First-principles data

Formula & Symmetry & Case & Theory & Remark & Result \\
\hline
2H-tantalum(IV) sulfide & - & O incorporated on the S sublattice, substitution level 1/16 & M11-L & doubtful: the cells may differ in a second way, such as a distortion that only some of them made, so their differences needn't come from the stated change & density of electronic states g(E) within roughly 0.4 eV on either side of the Fermi level 0.590 states/eV per atom \\
Y2BiPS2 & P-4m2 & - & PBEsol & doubtful & density of electronic states g(E) within roughly 0.4 eV on either side of the Fermi level 0.082 states/eV per atom; alloy formation enthalpy from the P4/nmm parent compounds YBiS and YPS -32.65 meV atom⁻¹ \\
Co4Ni3 & P63/m & neutral Co vacancy (next to 9 Co and 3 Ni), 28-atom supercell & r2SCAN & - & density of electronic states g(E) within roughly 0.4 eV on either side of the Fermi level 0.897 states/eV per atom; spin polarisation near the Fermi level -69.00 %; total magnetic moment per cell 36.54 μ_B; max. atomic spin moment ms 1.997 μ_B \\
Ti8N4O & P-4m2 & neutral Ti vacancy (next to 3 N), 26-atom supercell & r2SCAN & - & density of electronic states g(E) within roughly 0.4 eV on either side of the Fermi level 0.561 states/eV per atom \\
Sr2Rh4AgSn3 & P-4m2 & neutral Ar at an interstitial site, 30-atom supercell & r2SCAN+SOC & - & density of electronic states g(E) within roughly 0.4 eV on either side of the Fermi level 0.455 states/eV per atom \\
2H-niobium diselenide & P63/mmc & - & HSE06+D3(BJ) & doubtful: the cells may differ in a second way, such as a distortion that only some of them made, so their differences needn't come from the stated change & density of electronic states g(E) within roughly 0.4 eV on either side of the Fermi level 0.620 states/eV per atom \\
BiSbAs2 & Pm & neutral Sb on the Bi site, 32-atom supercell & r2SCAN & - & density of electronic states g(E) within roughly 0.4 eV on either side of the Fermi level 0.127 states/eV per atom \\
Y3AlN & Pm-3m & - & HSE06 & - & density of electronic states g(E) within roughly 0.4 eV on either side of the Fermi level 0.344 states/eV per atom \\